First-principles data

[LAK ΔSCF on r2SCAN geometries] amorphous InGaZnO4, O atom (neighbours Ga at 1.85 Å (which has 4 O), Zn at 2.05 Å (4 O), Zn at 2.13 Å (5 O), In at 2.15 Å (5 O); 3.01 Å from the defect) at an O vacancy (charge 0; the missing O was bonded to 1 In, 1 Ga and 1 Zn; nearest metals Ga at 1.8 Å, In at 2.1 Å, Zn at 2.4 Å, Ga at 2.8 Å and Ga at 3.2 Å) (remark: not checked against measurements; a learned potential made the glass; it may ionize in a larger cell): ΔBE(O 1s) relative to the O mean in the defect-free film = 0.23 eV